Simulation summary

Rh2Te3 (R-3c, rhombohedral); r2SCAN meta-GGA; theoretical density 8.43 g/cc; signed distance to the hull of all other phases (positive above) 11 meV atom⁻¹; cohesive energy per atom 3.97 eV/atom; density of states at the Fermi level 0.30 per eV per atom
PtCaSi (P213, cubic); r²SCAN+rVV10; theoretical density 6.91 g/cc; signed distance to the hull of all other phases (positive above) -30 meV atom⁻¹; cohesive energy per atom 5.43 eV/atom; density of states at the Fermi level 0.18 per eV per atom
trigonal ZrLi2F6; r²SCAN+rVV10; theoretical density 3.75 g/cc; signed distance to the hull of all other phases (positive above) 7 meV atom⁻¹; cohesive energy per atom 5.34 eV/atom
YN3H6 (R3c, rhombohedral); r²SCAN+D3; theoretical density 2.44 g/cc